Computed values

compound	space group	method	remark	largest atomic moment [μB]	magnetisation [T]	lead of parallel spins over the best other order [meV per magnetic atom]
FeNbCl6	C2	r2SCAN+U	the magnetic order is undecided	3.56	0.16	0.0